DFT results

Calculations on BaFeSi$_{4}$O$_{10}$ (space group #130) with vdW-DF2 yield a formation energy of -2.8 eV atom⁻¹.
Calculations on rock-salt NaCl (space group #225) with PET-MAD, Reuss's bound at 300 K, on a structure that the potential relaxed and DFT didn't yield an incompressibility of 24 GPa. As measured, NaCl (Fm-3m) has a bulk modulus of 24 GPa (rock salt).